crystal	system	functional	remark	result
the aqueous reaction HF + Al(NH2)2(NH3)(NHAl(NH2)2(NH3)) → AlF(NH2)2(NH3) + Al(NH2)3(NH3)	undissociated molecules at 1 mol/L in pure water, no explicit solvent	DLPNO-CCSD(T)/CBS//B3LYP-D4 plus ωB97M-V/SMD solvation	checked against only a few measurements; the continuum hydrates HF too weakly	reaction Gibbs energy ΔrG at 25 °C -118.2 kJ/mol
hydroxylated hexagonal La2O3(0001) (10.0 OH nm⁻²)	reaction O-H* + O-La(OH)2* → (O)2La(OH)* + H2O (condensation; following O-H* + LaCp3 → O-La(C5H5)2* + CpH and then O-La(C5H5)2* + H2O → O-La(C5H5)(OH)* + CpH and then O-La(C5H5)(OH)* + H2O → O-La(OH)2* + CpH; the grafted La is bonded to one O and two OH of the surface), 1.20 nm² cell	r²SCAN+rVV10	-	net Bader charge of the reacting H atom at the saddle point 0.61 e
β-gallium(III) oxide	Si_{Ga}–Mg_{Ga} pair, charge +1, spin 1/2, on the Ga site with 4 O at a mean 1.84 Å and the Ga site with 6 O at a mean 2.00 Å, about C1 symmetry	hybrid DFT (HSE06)	-	spin population summed over all Ga atoms -0.01 electrons; spin population summed over all Mg atoms 0.00 electrons; spin population summed over all O atoms 1.02 electrons; spin population summed over all Si atoms 0.00 electrons
low-cristobalite SiO2(101) (single-silanol coverage: 4.9 nm⁻²)	band of the Si-O stretch of OH bonded to Si (mixed with the motion of the slab's own bonds; one mode per cell) at the reacting site before the step O-HfCl3* + H2 → O-HfHCl2* + HCl (earlier: HfCl4 binds at O-H and loses Cl as HCl), 1.6 nm² cell	rev-vdW-DF2	not checked against measurements	infrared intensity per cell for polarization perpendicular to the surface 14 km/mol